CrMnAs [P4/nmm]; r2SCAN; largest atomic moment 4.00 μB; magnetisation 0.00 T; size of the spin polarisation at Fermi level 0.0 %; lead of parallel spins over the best other order -234 meV per magnetic atom; vs experiment: ordered moment 3.14 μB (Cu2Sb type, for Mn, M(II) site, mainly Mn)
tetragonal Rb₂BaBr₄ [I-42d]; PBE; net moment 0.0 μB/atom
D03 TaW₃; PBE; density 18.38 g/cm³; cohesive energy 8.42 eV/atom; states at Fermi level 0.43 per eV per atom
cubic Ba₂CoNbO₆ [Fm-3m], spin-paired calculation; r2SCAN+U; calculated least direct gap 2.13 eV
rhombohedral Sc₂PtHgSn₂ [R3m]; HSE06; volume 23 Å³/atom
monoclinic manganese(III) oxide [C2/c]; a learned potential, which relaxed it where DFT didn't; volume, as a learned potential alone relaxes it 10.16 Å³ per atom; formation energy, as a learned potential alone relaxes it -2.002 eV per atom; energy above rivals, as a learned potential alone relaxes it 37 meV per atom
orthorhombic NaEu₂O₃ [Immm]; r2SCAN; largest atomic moment 6.34 μB; magnetisation 1.66 T; size of the spin polarisation at Fermi level 100 %; lead of parallel spins over the best other order 11 meV per magnetic atom
tetragonal La₂Rh₂Pb [P4/mbm]; r2SCAN; energy of formation -0.8 eV/atom
rhombohedral FeVWO₇ [R3]; r2SCAN+U; energy of formation -2.1 eV/atom
hexagonal Ti₂OS [P6₃/mmc]; PBE; volume 12 Å³/atom
orthorhombic Rh₃B [Cmcm]; r2SCAN; largest atomic moment 0.42 μB; magnetisation 0.30 T; size of the spin polarisation at Fermi level 4 %; lead of parallel spins over the best other order 6 meV per magnetic atom
rhombohedral Fe₃MoO₆ [R3]; HSE06; calculated band gap 1.1 eV